First-principles data

Ca2Ag3AuGa4 [P-4m2] by r²SCAN → DOS at EF with SOC 0.40 per eV per atom
ScHf2Co9 [R-3m] by r²SCAN → DOS at EF with SOC 0.99 per eV per atom, atomisation energy per atom including spin-orbit effects 5.00 eV atom⁻¹